Simulation summary

the reaction CCHCHCHCCHC* → CHCCHCHCHC* + C* on Ir(111) by rev-vdW-DF2 -> C–C separation in the transition state of the bond undergoing scission 2.26 angstrom, ν‡ (magnitude of the imaginary frequency, fixed slab) 217 cm^-1, q_Bader(ads) at the TS -0.80 e, ΔZPE‡ (forward) -0.07 eV
carbon-depositing step CCHC* → CHC* + C* on the (10-15) face of ruthenium by rev-vdW-DF2 -> C–C separation in the transition state of the bond undergoing scission 1.87 angstrom, ν‡ (magnitude of the imaginary frequency, fixed slab) 330 cm^-1, q_Bader(ads) at the TS -1.21 e, ΔZPE‡ (forward) -0.09 eV
carbon-depositing step CH2C* → CH2* + C* on the (321) face of molybdenum by rev-vdW-DF2 -> C–C separation in the transition state of the bond undergoing scission 2.18 angstrom, ν‡ (magnitude of the imaginary frequency, fixed slab) 384 cm^-1, q_Bader(ads) at the TS -1.53 e, ΔZPE‡ (forward) -0.09 eV
the reaction CCHCHCC* → CCHCHC* + C* on Rh(211) by rev-vdW-DF2 -> C–C separation in the transition state of the bond undergoing scission 2.03 angstrom, ν‡ (magnitude of the imaginary frequency, fixed slab) 507 cm^-1, q_Bader(ads) at the TS -0.97 e, ΔZPE‡ (forward) -0.06 eV